First-principles data

the calcium scandium tantalum oxide Ca2ScTaO6 [No. 123] was studied in TASK, where its mean electron mass equals 0.66 electron masses.
Within r2SCAN, the magnesium silver gallium telluride Mg2AgGaTe4 [No. 121] is found to have a mean electron mass of 0.17 electron masses.
the silver titanium fluoride Ag3TiF7 [No. 160] was studied in rev-vdW-DF2, where its mean electron mass equals 0.66 electron masses.
Within TM, the cesium lithium iridium bromide Cs2LiIrBr6 [No. 164] is found to have a mean electron mass of 1.10 electron masses.
Within r2SCAN, ordered Sn0.5Si0.5O2 [No. 20] is found to have a mean electron mass of 0.54 electron masses.
ordered Hf0.75Zr0.25O2 [No. 6] was studied in r2SCAN+D3(BJ), where its mean electron mass equals 0.99 electron masses.
Ba4SnSiSe8 [Pm] was studied in r2SCAN+rVV10, where its mean electron mass equals 0.46 electron masses.
ordered Sn0.25Ge0.75Se [No. 8] was studied in rVV10, where its mean electron mass equals 0.24 electron masses.